First-principles data

crystal; symmetry; case; functional; remark; result
rhombohedral Ba2SeTe; R-3m; -; HLE16; -; calculated smallest direct gap 3.181 eV
tetragonal RaAuSeF; P4/nmm; -1.5% biaxial strain in the (110) plane, other dimensions held; r²SCAN; -; "energy relative to the unstrained cell 3.975 meV/atom; mean in-plane stress, positive in tension -1.873 GPa"
TiTaMo2; Fm-3m; -; PET-OMAD-S (machine-learned potential); -; "longitudinal speed of sound in a polycrystal 4.588 km/s; transverse speed of sound in a polycrystal 1.766 km/s; elastic Debye temperature 237.4 K"
trigonal titanium manganese telluride TiMnTe4; P-3m1; +2.25% shear strain between [11-20] and [0001]; PBEsol+DMFT; -; "largest lasting moment of a d shell in the paramagnet 3.094 μB; largest instantaneous moment of a d shell 3.328 μB"
tetragonal Mg5S3Se2; I-4m2; -; DFT-LDA; -; formation energy -1.4 eV/atom
tetragonal potassium gallium bromide K4GaBr5; I4; -; rSCAN; -; calculated smallest direct gap 3.827 eV
monoclinic BiPTe2I2; Pm; -; PBEsol+D3; -; hole mass (harmonic mean over directions) 0.394 m_e
trigonal intermetallic Mg2Y3Al; P-3m1; -; HSE; without LO-TO splitting; highest zone-center phonon frequency 241 cm-1